First-principles data

Within HSE06 hybrid DFT, ordered In0.125Al0.875Sb (space group F-43m, No. 216) is found to have a calculated bandgap of 1.62 eV.